| Formula | Symmetry | Case | Method | Result |
|---|---|---|---|---|
| Al3Zn2Mg | Cmmm | - | GGA-PBEsol | elastic Debye temperature 375.8 K |
| Zr2Cu4Se3S3 | Cm | -4.5% equibiaxial strain in (001), other strain components zero | r²SCAN | energy relative to the unstrained cell 43.22 meV/atom; mean in-plane stress, positive in tension -8.396 GPa |
| Heusler Co2FeGe | - | under uniaxial strain of -1.2% in the [110] direction | PBEsol+DMFT | calculated band gap 0.00 eV |
| PdLuAs | Pnma | - | GGA-PBEsol | energy of formation -1.18 eV per atom |